Mg on amorphous HfSiO4 by r²SCAN with HSE06 band edges (remark: a learned potential made the glass; doubtful) -> hole barrier 5.16 eV
AgHf–a-Al₂O₃ interface by r²SCAN with HSE06 band edges (remark: a learned potential made the glass; doubtful) -> hole barrier 4.55 eV
AuCa–a-HfO₂ interface by r²SCAN with HSE06 band edges (remark: a learned potential made the glass; doubtful) -> hole barrier 4.57 eV
amorphous SiZrO4 on 4H-SiC by r²SCAN with hybrid band edges (remark: a learned potential made the glass) -> hole barrier 2.90 eV
NiPt on amorphous ZrO2 by r²SCAN with HSE06 band edges (remark: a learned potential made the glass; doubtful) -> hole barrier 3.08 eV
a-AlLaO₃/4H-SiC interface by r²SCAN with hybrid band edges (remark: a learned potential made the glass) -> hole barrier 2.22 eV
Y3Au on amorphous Al2O3 by r²SCAN with HSE06 band edges (remark: a learned potential made the glass; doubtful) -> hole barrier 5.03 eV
PtTa on amorphous HfO2 by r²SCAN with HSE06 band edges (remark: a learned potential made the glass; doubtful) -> hole barrier 3.84 eV